DFT results

According to DFT-r2SCAN, boron at the Σ9 (114)[1-10] symmetric tilt grain boundary in fcc iridium (most stable site, one solute atom per 1.25 nm²) has a shortest B-Ir distance from the solute of 2.07 Å, a Bader charge on the B solute atom of 0.41 e and a Voronoi volume of the B solute of 10.2 Å^3.